## GeSi5 in I-4m2, (100) surface, 5.8 Å film, hydrogen-capped
HSE06@PBE results
theoretical smallest valence-to-conduction band gap at the same k-point: 2.191 eV

## rock-salt BaSe, (001) surface plane, 13.1 Å thick
PBE+rVV10L results
ionization energy: 4.24 eV
lab value: BaSe (cubic, Fm-3m): ionisation energy 4.7 eV (298 K, photoelectric threshold)

## Al3PAs2 in Cc, (010) surface, 17.9 Å film
revPBE results
remark: doubtful: it includes the strain energy of another functional's geometry
surface energy per unit area: 0.72 J/m²

## IrCuAl4 in I422
GGA-PBE results
a: 6.075 Å
unit-cell edge length c: 5.008 Å

## GaAlN2 in P3m1, Ge substituting for Al (site 1 of 3), 1 in 12
GGA-PBE results
a: 3.183 Å
unit-cell edge length c: 15.50 Å
average of the 4 shortest interatomic distances from the doping site: 1.959 Å
per-atom volume change ΔV/V_0: 1.247 %

## Bi3SbS3Te3 in No. 8, (010) surface plane, 4.2 Å thick
GGA-PBEsol results
conduction band minimum below the vacuum level: 3.47 eV

## Sc2In2AlN5 in No. 12
r²SCAN results
shortest interatomic contact: 2.139 Å

## C11b MoGe2, (101) surface plane, 15.5 Å thick
PET-OMat-S (machine-learned potential) results
surface energy per unit area: 1.45 J/m²

## RbH in No. 139, neutral hydrogen interstitial, (001)-oriented, in-plane biaxial strain of -2%, supercell size 32 atoms
HSE06 results
remark: doubtful
net magnetic moment of the simulation cell (spin only): 1 μB

## ZrTiN2 in No. 123
r²SCAN results
mean density of states in a window of roughly ±0.2 eV centred on E_F: 0.419 states/eV per atom
⟨v_F⟩: 7.302 10⁵ m/s

## MgH4ZnO4, neutral oxygen-site vacancy (3-fold site) in a sheet, 20-atom supercell, elemental reference states
rSCAN results
remark: doubtful: it includes the strain energy of another functional's geometry
E_f: 4.04 eV

## La8Te in No. 189
GGA-PBEsol results
a: 9.582 Å
unit-cell edge length c: 3.828 Å

## Sc3InN4 in No. 166, neutral scandium-site vacancy (site 1 of 2), 32-atom supercell, elemental reference states
MACE-MPA-0+D3(BJ) (machine-learned potential) results
E_f: 7.75 eV

## MoGeSi in No. 107
GGA-PBEsol results
K_0: 199 GPa

## Ta2O5 in Cmmm, (010) surface, 6.5 Å film
GGA-PBEsol results
surface energy per unit area: 0.77 J/m²

## α-Sn
GFN1-xTB (tight binding) results
K_0: 59 GPa
lab value: bulk modulus 42.6 GPa (α (diamond cubic))

## PdAu in No. 166, (10-10) surface plane, 4.9 Å thick
GGA-PBE results
E_vac − E_F: 5.45 eV

## Mn2IrPt in No. 12
PET-OMat-S (machine-learned potential) results
remark: not the ground state; without LO-TO splitting
highest optical phonon frequency at Γ: 271 cm^-1

## Sb2Se2Te in R3m, sheet, 3 layers
PBE+D3 results
remark: doubtful
conduction band minimum below the vacuum level: 5.44 eV

## FeNi2 in Pmmm
GGA-PBEsol results
cell volume per atom: 10.6 A^3/atom

## HfZrN in No. 31
GGA-PBE results
mean density of states in a window of roughly ±0.4 eV centred on E_F: 0.461 states/eV per atom

## Pt3Ni4Ge3Si in No. 156, antimony substitutional on germanium (next to 3 Ni and 3 Pt), 16.7% Sb doping
r²SCAN results
mean density of states in a window of roughly ±0.4 eV centred on E_F: 0.422 states/eV per atom

## InGaZnO4 in No. 160
MACE-MPA-0+D3(BJ) (machine-learned potential) results
cell volume per atom: 12.0 A^3/atom

## CaBaS2 in R-3m, (11-20) surface, 6.3 Å film
HSE06@PBE results
conduction band minimum below the vacuum level: 1.84 eV